DFT results

formula & symmetry & functional & result & lab value \\
\hline
KYb2F7 & Cmmm & r2SCAN shifted to the HSE06 gap & long-wavelength limit of the optical refractive index n∞ 1.39; ε∞ 1.94; refractive index at 589 nm 1.40; long-wavelength birefringence 0.001; birefringence Δn at 589 nm 0.001; Abbe coefficient 150 & - \\
CNGS (Ca3Ga3NbSi2O14) & - & r2SCAN shifted to the HSE06 gap & long-wavelength limit of the optical refractive index n∞ 1.80; ε∞ 3.25; refractive index at 589 nm 1.83; long-wavelength birefringence 0.052; birefringence Δn at 589 nm 0.058; Abbe coefficient 43 & - \\
Ni7UO2(BO4)2(BO3)2 & Pnnm & r2SCAN+U shifted to the HSE06 gap & long-wavelength limit of the optical refractive index n∞ 2.03; ε∞ 4.12; refractive index at 589 nm 2.12; long-wavelength birefringence 0.023; birefringence Δn at 589 nm 0.052; direct absorption edge (α = 1 μm⁻¹) 2.61 eV & - \\
CsKSnS3 & C2/m & r2SCAN+rVV10 shifted to the HSE06 gap & long-wavelength limit of the optical refractive index n∞ 1.99; ε∞ 3.95; refractive index at 589 nm 2.07; long-wavelength birefringence 0.105; birefringence Δn at 589 nm 0.120; Abbe coefficient 17 & - \\
ordered Sr0.5Ca0.5OHCl & P3m1 & r2SCAN shifted to the HSE06 gap & long-wavelength limit of the optical refractive index n∞ 1.65; ε∞ 2.73; refractive index at 589 nm 1.67; long-wavelength birefringence 0.006; birefringence Δn at 589 nm 0.008; Abbe coefficient 52 & - \\
CsRhMo2O8 & C2/m & r2SCAN shifted to the HSE06 gap & long-wavelength limit of the optical refractive index n∞ 2.01; ε∞ 4.03; refractive index at 589 nm 2.09; long-wavelength birefringence 0.093; birefringence Δn at 589 nm 0.153; Abbe coefficient 14 & - \\
Sr2CaSbN & P4/mmm & r2SCAN+rVV10 shifted to the HSE06 gap & long-wavelength limit of the optical refractive index n∞ 2.84; ε∞ 8.07; refractive index at 589 nm 3.29; long-wavelength birefringence 0.119; birefringence Δn at 589 nm 0.151; direct absorption edge (α = 1 μm⁻¹) 0.92 eV & - \\
SrGaNbO5 & C2/c & r2SCAN shifted to the HSE06 gap & long-wavelength limit of the optical refractive index n∞ 1.98; ε∞ 3.94; refractive index at 589 nm 2.03; long-wavelength birefringence 0.037; birefringence Δn at 589 nm 0.048; Abbe coefficient 28 & - \\
Li2SrSiS4 & I-42m & r2SCAN shifted to the HSE06 gap & long-wavelength limit of the optical refractive index n∞ 2.10; ε∞ 4.41; refractive index at 589 nm 2.16; long-wavelength birefringence 0.010; birefringence Δn at 589 nm 0.012; Abbe coefficient 25 & - \\
Rb2PdI3Br & Amm2 & r2SCAN+rVV10 shifted to the HSE06 gap & long-wavelength limit of the optical refractive index n∞ 1.94; ε∞ 3.75; refractive index at 589 nm 2.07; long-wavelength birefringence 0.347; birefringence Δn at 589 nm 0.500; direct absorption edge (α = 1 μm⁻¹) 2.74 eV & - \\
WSb2O6 & Aea2 & r2SCAN shifted to the HSE06 gap & long-wavelength limit of the optical refractive index n∞ 2.31; ε∞ 5.34; refractive index at 589 nm 2.43; long-wavelength birefringence 0.119; birefringence Δn at 589 nm 0.162; direct absorption edge (α = 1 μm⁻¹) 3.36 eV & WSb2O6 (tungstibite, P21212): refractive index = 2.285 (single crystal, at 589 nm, least principal value) \\
NaCuMnSe2 & P3m1 & r2SCAN shifted to the HSE06 gap & long-wavelength limit of the optical refractive index n∞ 2.49; ε∞ 6.20; refractive index at 589 nm 2.75; long-wavelength birefringence 0.083; birefringence Δn at 589 nm 0.108; direct absorption edge (α = 1 μm⁻¹) 1.81 eV & - \\
Na2DyTmTe4 & P2/m & r2SCAN+rVV10 shifted to the HSE06 gap & long-wavelength limit of the optical refractive index n∞ 2.62; ε∞ 6.85; refractive index at 589 nm 2.94; long-wavelength birefringence 0.174; birefringence Δn at 589 nm 0.314; direct absorption edge (α = 1 μm⁻¹) 2.91 eV & - \\
C8H5F3N2O & P-1 & r2SCAN+rVV10 shifted to the HSE06 gap & long-wavelength limit of the optical refractive index n∞ 1.76; ε∞ 3.11; refractive index at 589 nm 1.84; long-wavelength birefringence 0.544; birefringence Δn at 589 nm 0.676; direct absorption edge (α = 1 μm⁻¹) 3.43 eV & - \\
CsRb2SiF7 & P4/mbm & r2SCAN shifted to the HSE06 gap & long-wavelength limit of the optical refractive index n∞ 1.45; ε∞ 2.09; refractive index at 589 nm 1.45; long-wavelength birefringence 0.006; birefringence Δn at 589 nm 0.007; Abbe coefficient 110 & - \\
Pb4Fe3O8Cl & P4/mmm & r2SCAN+U shifted to the HSE06 gap & long-wavelength limit of the optical refractive index n∞ 2.44; ε∞ 5.94; refractive index at 589 nm 2.57; long-wavelength birefringence 0.022; birefringence Δn at 589 nm 0.028; Abbe coefficient 13 & - \\
Ag5BiTe4 & Pmmn & r2SCAN shifted to the HSE06 gap with spin–orbit coupling & long-wavelength limit of the optical refractive index n∞ 4.37; ε∞ 19.1; refractive index at 589 nm 4.22; long-wavelength birefringence 1.359; birefringence Δn at 589 nm 0.906; direct absorption edge (α = 1 μm⁻¹) 0.69 eV & - \\
Li2LaAlO4 & I-42m & r2SCAN shifted to the HSE06 gap & long-wavelength limit of the optical refractive index n∞ 1.81; ε∞ 3.28; refractive index at 589 nm 1.84; long-wavelength birefringence 0.030; birefringence Δn at 589 nm 0.033; Abbe coefficient 50 & - \\
Tl2PuBr2Cl4 & C2/m & r2SCAN+rVV10 shifted to the HSE06 gap & long-wavelength limit of the optical refractive index n∞ 2.01; ε∞ 4.04; refractive index at 589 nm 2.11; long-wavelength birefringence 0.069; birefringence Δn at 589 nm 0.121; direct absorption edge (α = 1 μm⁻¹) 2.25 eV & - \\
CsGd(SeO4)2 & P-3 & r2SCAN shifted to the HSE06 gap & long-wavelength limit of the optical refractive index n∞ 1.62; ε∞ 2.63; refractive index at 589 nm 1.64; long-wavelength birefringence 0.021; birefringence Δn at 589 nm 0.022; Abbe coefficient 53 & - \\
Ca2AgNpO6 & C2/m & r2SCAN shifted to the HSE06 gap & long-wavelength limit of the optical refractive index n∞ 2.35; ε∞ 5.54; refractive index at 589 nm 2.21; long-wavelength birefringence 0.491; birefringence Δn at 589 nm 0.695; direct absorption edge (α = 1 μm⁻¹) 1.88 eV & - \\
SrCa2Ti2O7 & I4/mmm & r2SCAN shifted to the HSE06 gap & long-wavelength limit of the optical refractive index n∞ 2.12; ε∞ 4.49; refractive index at 589 nm 2.19; long-wavelength birefringence 0.040; birefringence Δn at 589 nm 0.045; Abbe coefficient 22 & - \\
C6H6CuN2O4 & C2/c & r2SCAN+rVV10 shifted to the HSE06 gap & long-wavelength limit of the optical refractive index n∞ 1.69; ε∞ 2.86; refractive index at 589 nm 1.72; long-wavelength birefringence 0.139; birefringence Δn at 589 nm 0.148; Abbe coefficient 33 & - \\
Na2LiCrF6 & P21/c & r2SCAN+U shifted to the HSE06 gap & long-wavelength limit of the optical refractive index n∞ 1.45; ε∞ 2.09; refractive index at 589 nm 1.46; long-wavelength birefringence 0.003; birefringence Δn at 589 nm 0.003; Abbe coefficient 77 & - \\